First-principles data

Q: What does optB86b-vdW give for an antiparallel bilayer of WSi2N4 on MoSi2N4 in AbBcBbA CbBaBbC stacking (atomic planes listed from the bottom, A/B/C for anions, layers strained to share one in-plane unit cell) (remark: not checked against measurements)?
A: The calculated band gap is 1.52 eV.

Q: What does DFT-HSE06 give for wurtzite AlN with Mg on 12.5% of the cation sites and Zr on 12.5% of the cation sites, with the dopants confined to every second basal plane (stress-free, Al36Mg6Zr6N48 cell) (remark: this method missed its lab check)?
A: The calculated band gap (counting any defect levels) is 3.58 eV.

Task: estimate the HSE06 on r2SCAN+rVV10 geometries result for indium and niobium co-doped ZrO<sub>2</sub>, antipolar orthorhombic phase (Pbca), at 3.12% and 3.12% of cation sites, respectively (zero external stress, random alloy modelled by one Zr<sub>30</sub>InNbO<sub>64</sub> SQS) (remark: not checked against measurements).
Answer: calculated band gap (counting any defect levels) 4.73 eV

Task: estimate the DFT (LDA) result for rocksalt MgO with 2 Mg replaced by Be in a supercell of 16 formula units (1 SQS cell, sp. gr. P1, (111) epi film fully strained on NbN) (remark: not checked against measurements).
Answer: calculated band gap 3.88 eV

Q: What does HSE06 on r2SCAN+rVV10 geometries give for brookite TiO2 with 4 La for Ti and 2 O vacancies in 8 formula units (most stable configuration found, fully relaxed cell, P1 symmetry) (remark: not checked against measurements; the brookite cell is probably only metastable; the brookite cell is partly reconstructed; the brookite cell's phonons weren't tested)?
A: The calculated band gap is 5.06 eV.

Task: estimate the HSE06 on r2SCAN+rVV10 geometries result for non-polar orthorhombic (Pbcn) HfO2 with Lu on 6.25% of the cation sites and compensating vacancies on 1.56% of the O sites (stress-free, one quasi-random Hf30Lu2O63 cell) (remark: not checked against measurements).
Answer: calculated band gap (counting any defect levels) 5.20 eV

Task: estimate the r2SCAN+rVV10 result for lanthanum-doped GaN, hexagonal BN-like polymorph with planarity enforced, 8.33% cation-site doping (epitaxially strained to the (0001) plane of the wurtzite phase at -2% biaxial strain, single Ga<sub>44</sub>La<sub>4</sub>N<sub>48</sub> SQS) (remark: the same calculation in HSE06 missed its lab check).
Answer: calculated band gap (counting any defect levels) 1.48 eV

Task: estimate the HSE06 on r2SCAN+rVV10 geometries result for a coherent rutile TiO<sub>2</sub>/GeO<sub>2</sub> multilayer with periodic (001) stacking (C2/m phase, 5/1 cation-layer periodicity, no external stress) (remark: not checked against measurements).
Answer: calculated band gap 3.38 eV

Task: estimate the HSE06 on r2SCAN+rVV10 geometries result for Si-doped brookite TiO<sub>2</sub> (3 Si on Ti sites per 8 f.u.) (stress-free P1 structure, one SQS configuration) (remark: not checked against measurements; the brookite cell's phonons weren't tested).
Answer: calculated band gap 4.03 eV

Q: What does r2SCAN+rVV10 give for a stack of MoS2, WS2 and WS2 (bottom to top) in AbA BaB CbC stacking (atomic planes listed from the bottom, A/B/C for anions, layers strained to share one in-plane unit cell) (remark: not checked against measurements)?
A: The calculated band gap is 1.08 eV.

Q: What does HSE06 on r2SCAN+rVV10 geometries give for layered hexagonal (held flat) GaN with Y on 25% of the cation sites (stress-free, one quasi-random Ga36Y12N48 cell) (remark: this method missed its lab check)?
A: The calculated band gap (counting any defect levels) is 2.24 eV.

Q: What does DFT-PBEsol give for rutile TiO2 with 1 Sc for Ti and 1 Ta for Ti in 8 formula units (lowest arrangement found, stress-free, space group P1) (remark: not checked against measurements; functionals give different space groups)?
A: The calculated band gap is 2.04 eV.